Calculated properties

At the HSE06 level, substitutional Ir on the C site in 3C-carborundum (charge state +1) (remark: from a small supercell, whose images affect the defect strongly) shows an on-site IFC of Ir (isotropic) of 29.2 eV/Å².